Computed values

According to DFT-HSE06, YCo2P2 (I4/mmm) has a net magnetic moment of 0.35 μB per atom.
According to BEEF-vdW, La4Pb2O (I4/mmm) (remark: doubtful: the average over energy may be far from the value at the Fermi level itself, and can even change the other way) has a density of states within about 0.2 eV of the Fermi level of 1.293 states/eV per atom.
According to DFT-HSE06, Fe6In2SnPb3 (Imm2) (at 9 GPa) (remark: not the ground state) has a theoretical band gap of 0.00 eV.
According to DFT-HSE06, Cd2Be4Se3Te3 (P3m1) ((0001) in-plane biaxial strain of +1.6%) has a volume of 24.0 Å³ per atom.
In the lab, Cu2ZnSiS4 (β, orthorhombic) shows a density of 3.981 g/cm³ (180 K, X-ray density). According to DFT-PBEsol, kesterite-type Cu2ZnSiS4 has a lattice constant a of 5.223 Å, a lattice constant c of 10.32 Å, a density of 4.115 g/cm³ and a mean distance to the nearest neighbour of 2.205 Å.
According to MACE-MPA-0+D3(BJ) (machine-learned potential), Sr3TiPbO7 (I4mm) has a formation energy of -2.66 eV per atom.
According to DFT-PBEsol, Zr4CoGa3 (Pmm2) has a volume of 18.0 Å³ per atom.
At the GAM level, V5Te4 (I4/m) (sheared by +2.25% between the [001] and [110] axes) shows a density of states within about 0.2 eV of the Fermi level of 0.729 states/eV per atom, a spin polarisation near the Fermi level of -6.67 % and a largest spin moment on one atom of 0.133 μB.